Formula	Symmetry	Case	Functional	Remark	Result	observed
monoclinic SrBiCuSe$_{3}$	P2$_{1}$/m, No. 11	holes	r2SCAN + spin-orbit coupling	The undoped crystal's own electrons and holes change the coefficient by 10 μV/K or more up to 10¹⁸ per cm³ at 300 K, up to 10¹⁹ at 600 K and up to 10²⁰ at 900 K, and the second set's often at heavier doping and lower temperature too. Those values, of which some even have their sign reversed, hang on the gap, and on giving electrons and holes the same relaxation time. r2SCAN usually makes a gap too narrow. HSE06 gives these bands a gap of 0.93 eV	Seebeck coefficient at 900 K (doping 1e+18 per cm³) -94 μV/K; Seebeck coefficient at 900 K (doping 1e+19 per cm³) -60 μV/K; Seebeck coefficient at 900 K (doping 1e+20 per cm³) 177 μV/K; Seebeck coefficient at 900 K (doping 1e+21 per cm³) 76 μV/K	-
Fe7(AsO4)6	P-1	-	r2SCAN+U	-	nearest neighbours (As–O) 1.64 Å; nearest neighbours (Fe–O) 1.87 Å	-
trigonal AgCuMgF6	P-31c	-	r2SCAN	-	isochoric specific heat at 298 K 0.619 J/(g K)	-
monoclinic Cu$_{2}$CdGeSe$_{2}$S$_{2}$	C2, No. 5	-	r2SCAN	-	vibrational free energy (50 K) 31 meV/atom; vibrational free energy (100 K) 26 meV/atom; vibrational free energy (200 K) 5 meV/atom; vibrational free energy (298 K) -27 meV/atom; vibrational free energy (600 K) -167 meV/atom; vibrational free energy (1000 K) -411 meV/atom	-
orthorhombic In$_{5}$As$_{3}$S$_{3}$	Pmm2, No. 25	at 300 K	r2SCAN+rVV10	-	lattice thermal conductivity within one 100 nm grain (a) 3.8 W/(m K); lattice thermal conductivity within one 100 nm grain (b) 1.4 W/(m K); lattice thermal conductivity within one 100 nm grain (c) 1.9 W/(m K)	-
orthorhombic BaNb$_{8}$O$_{14}$	Pbam, No. 55	at 600 K	r2SCAN	-	frequency below which heat is carried (50%) 60 cm-1; frequency below which heat is carried (90%) 184 cm-1	-
CuSbTe2	Pnma	at 300 K	r2SCAN+rVV10	-	lattice thermal conductivity (a) 1.4 W/(m K); lattice thermal conductivity (b) 2.1 W/(m K); lattice thermal conductivity (c) 0.85 W/(m K)	CuSbTe2 (phase not stated): thermal conductivity = 1.34 W/(m K)
tetragonal CdZnSe$_{2}$	I-42d, No. 122	holes	HSE06 + spin-orbit coupling	-	highest power factor over relaxation time (300 K) 6.7 ×10¹⁰ W/(m K² s); highest power factor over relaxation time (600 K) 24 ×10¹⁰ W/(m K² s); highest power factor over relaxation time (900 K) 49 ×10¹⁰ W/(m K² s)	-
TlYbS2	R-3m	at 300 K	r2SCAN	-	frequency below which heat is carried in 100 nm grains (50%) 68 cm-1; frequency below which heat is carried in 100 nm grains (90%) 191 cm-1	-
triclinic Sr$_{4}$HfZr$_{3}$O$_{12}$	P-1, No. 2	at 300 K	r2SCAN	-	lattice thermal conductivity within one 100 nm grain (a) 2.7 W/(m K); lattice thermal conductivity within one 100 nm grain (b) 2.7 W/(m K); lattice thermal conductivity within one 100 nm grain (c) 2.8 W/(m K)	-
triclinic AgB$_{2}$S$_{4}$O$_{16}$	P-1, No. 2	-	r2SCAN and HSE06	-	static dielectric constant 5.1	-
triclinic Ca$_{5}$Ge$_{3}$O$_{11}$	P-1, No. 2	at 600 K	r2SCAN	-	lattice thermal conductivity within one 100 nm grain (a) 1.4 W/(m K); lattice thermal conductivity within one 100 nm grain (b) 1.4 W/(m K); lattice thermal conductivity within one 100 nm grain (c) 1.2 W/(m K)	-
L21 Ru$_{2}$TiGa	-	-	r2SCAN	-	plasma energy 4.6 eV; root mean square Fermi speed 0.38 ×10⁶ m/s; states of both spins at Fermi level 0.78 per eV per atom; electron phonon coupling lambda 0.49; transport electron phonon coupling 0.48; phonon energy below which half of the transport coupling lies 20 meV	-
trigonal Pr$_{2}$O$_{2}$(CN$_{2}$)	P-3m1, No. 164	-	r2SCAN	-	nearest neighbours (C–N) 1.23 Å; nearest neighbours (Pr–O) 2.37 Å	-
CuPtF6	P-1	-	r2SCAN and HSE06	-	strongest infrared line 560 cm-1; strongest infrared line's intensity 535 km/mol; total infrared intensity 1872 km/mol; highest polar longitudinal frequency 650 cm-1	-
t-ZrO$_{2}$	-	electrons	r2SCAN + spin-orbit coupling	-	Seebeck coefficient at 900 K (doping 1e+18 per cm³) -672 μV/K; Seebeck coefficient at 900 K (doping 1e+19 per cm³) -475 μV/K; Seebeck coefficient at 900 K (doping 1e+20 per cm³) -286 μV/K; Seebeck coefficient at 900 K (doping 1e+21 per cm³) -157 μV/K	-
Ag2MnP2S6	C2/c	-	HSE06	-	electronic permittivity 5.86; refractive index 2.42; birefringence 0.419; reflectance below the gap 0.173; electronic polarisability 33.4 Å³ per formula unit	-
paraelectric hexagonal YGaO$_{3}$	-	holes	HSE06 + spin-orbit coupling	-	Seebeck coefficient at 900 K (doping 1e+18 per cm³) 819 μV/K; Seebeck coefficient at 900 K (doping 1e+19 per cm³) 621 μV/K; Seebeck coefficient at 900 K (doping 1e+20 per cm³) 425 μV/K; Seebeck coefficient at 900 K (doping 1e+21 per cm³) 245 μV/K	-
cryolite-type Na$_{3}$ScCl$_{6}$	-	-	r2SCAN	-	calculated least direct gap 4.50 eV	-
tetragonal Y$_{2}$VO$_{4}$(AsO$_{4}$)	I-4m2, No. 119	-	r2SCAN	-	elastic constant (C11) 251 GPa; elastic constant (C12) 45.0 GPa; elastic constant (C13) 91.1 GPa; elastic constant (C33) 326 GPa; elastic constant (C44) 57.0 GPa; elastic constant (C66) 18.5 GPa	-
orthorhombic SrSc$_{2}$S$_{4}$	Pnma, No. 62	at 600 K	r2SCAN	-	lattice thermal conductivity 2.0 W/(m K); isotopically pure lattice thermal conductivity 2.0 W/(m K); lattice thermal conductivity in 100 nm grains 1.7 W/(m K); lattice thermal diffusivity 1.1 mm²/s; isochoric heat capacity 1.86 MJ/(m³ K); heat capacity weighted anharmonic linewidth percent of frequency 3.2	-
thortveitite-type Tm$_{2}$Si$_{2}$O$_{7}$	-	holes	HSE06	-	Seebeck coefficient at 300 K (doping 1e+18 per cm³) 688 μV/K; Seebeck coefficient at 300 K (doping 1e+19 per cm³) 490 μV/K; Seebeck coefficient at 300 K (doping 1e+20 per cm³) 296 μV/K; Seebeck coefficient at 300 K (doping 1e+21 per cm³) 128 μV/K	-
painite (CaAl$_{9}$ZrO$_{15}$(BO$_{3}$))	-	-	HSE06	-	electronic permittivity 3.18; refractive index 1.78; birefringence 0.035; reflectance below the gap 0.079; electronic polarisability 28.0 Å³ per formula unit	refractive index = 1.816 (painite, at 589 nm, in the basal plane), size of the birefringence = 0.029 (painite, single crystal, at 589 nm)
orthorhombic ZrGeTe$_{4}$	Cmc2$_{1}$, No. 36	-	HSE06 + spin-orbit coupling	-	undoped conductivity over relaxation time (300 K) 7.4e-06 ×10¹⁸ per Ω m s; undoped conductivity over relaxation time (600 K) 0.0089 ×10¹⁸ per Ω m s; undoped conductivity over relaxation time (900 K) 0.13 ×10¹⁸ per Ω m s	-